1. gas-phase reaction Ru(C2H5)Cp(CO)2 + C6H5OH → Ru(OC6H5)Cp(CO)2 + C2H6, second reactant: a molecular model of a phenolic hydroxyl; surface modeled: an oxidised carbon mask, or a resist: PBE0-D3(BJ)//ωB97X-D3(BJ) (remark: not checked against measurements) TS enthalpy at 298 K relative to separated reactants (singlet pathway, step 1 of 2) 132.5 kJ mol⁻¹
2. zinc-blende InAs (F-43m, #216), gold at the indium position, neutral defect with 2 unpaired electrons, concentration 1 × 10²⁰ cm⁻³: PBEsol (partly with r²SCAN force constants) + T-matrix and Boltzmann transport (remark: the same calculation in r2SCAN missed its lab check; leaves out scattering by the defect's spin or reorientation; from a small supercell, whose images affect the defect strongly; the host's gap nearly or wholly closes in this functional) LTC at 300 K with the defect modelled solely by its mass difference ΔM 15.7 W/m·K, lattice thermal conductivity at 300 K with defect scattering from force-constant changes only 10.5 W/m·K